Crystal & Symmetry & System & Functional & Cluster-expansion antisite content at 1000 K based on a machine-learning force field [%] & Chemical ordering energy from a cluster expansion fitted to a machine-learning potential [meV atom⁻¹] \\
\hline
Mn$_2$Co$_3$Al & Cmmm & pair: Al Mn & PET-OMATPES, in a cluster expansion on structures that the potential relaxed and DFT didn't & 66.6 & -1 \\
YNiAl$_4$Ge$_2$ & R$\bar{3}$m & pair: Al Ge & PET-OMATPES, in a cluster expansion on structures that the potential relaxed and DFT didn't & 0.0 & 281 \\